Computed values

crystal, system, theory, remark, activation barrier from the adsorbed state [eV], transition-state energy relative to the separated reactants [eV], reverse activation energy from an intermediate [eV], "max(E_j − E_i) over all states i and later states j of the reaction path, including the desorbed state [eV]"
"hydroxylated (101) surface of α-cristobalite SiO2, 4.9 OH nm⁻², all single silanols", "reaction O-WCl4* + H2O + H2O → O-WCl3(OH)* + HCl + H2O (co-reactant's ligand exchange; following O-H* + WCl5 → O-WCl4* + HCl; the grafted W is bonded to one O and one OH of the surface), 1.63 nm² slab cell", HSE06-D3(BJ)//r2SCAN+rVV10, r2SCAN+rVV10 missed its lab check on barriers; a higher saddle may lie on the way; a lower path may exist; the saddle may be that of another motion, 1.41, -0.70, 0.99, 2.17